Simulation summary

Compound	Symmetry	System	Method	VBM depth below vacuum [eV]	lab value
zinc(II) oxide(001)	Pbca, No. 61	slab thickness = 8.4 Å	PBEsol	6.1	ZnO (P63mc): ionisation energy 8 eV (approximate)